A neutral N vacancy (next to 2 Ge and 1 Si) in Ge3Si3N8 (space group R3) (28-atom cell) was studied in DFT-PBE, where its net spin moment of the cell equals 1 μB and its largest spin moment on one atom equals 0.121 μB.

IrNiSi2 (space group No. 31) was studied in DFT (LDA), where its volume equals 12.9 Å³ per atom.

Within WC, a WC-type MoP(11-20) slab (9.6 Å thick film) is found to have a density of states within about 0.2 eV of the Fermi level of 0.901 states/eV per atom.

Within DFT-HSE06, Ba2ZnWO6 (space group No. 225) is found to have a calculated band gap of 4.04 eV.

Within rigid-ion Morse (force field), a SnSiO4(100) slab (space group No. 113) (6.7 Å thick film) is found to have a surface energy of 1.56 J/m².

a VMoN2(11-20) slab (space group No. 187) (5.7 Å thick film) was studied in DFT-PBEsol, where its surface energy equals 2.41 J/m².

Cs3KLi2La2Cl12 (space group No. 115) was studied in optB88-vdW (remark: doubtful), where its electron effective mass equals 7.78 electron masses.

a HfTiS4(010) slab (space group No. 7) (12.4 Å thick film) was studied in revPBE, where its electron affinity equals 5.01 eV.